According to DFT (r2SCAN), the (102̄) surface plane of Rb₃CuO₂ (rubidium copper oxide) in P2₁/c has an electron affinity at the semilocal level of -0.45 eV and an ionization energy (IE) calculated with a semilocal XC functional of 1.43 eV.
According to r2SCAN+rVV10, the (001) surface of Cs2MnF8 in Pnma (remark: the crystal distorts in a learned potential) has an electron affinity at the semilocal level of 7.43 eV and an ionization energy (IE) calculated with a semilocal XC functional of 8.16 eV.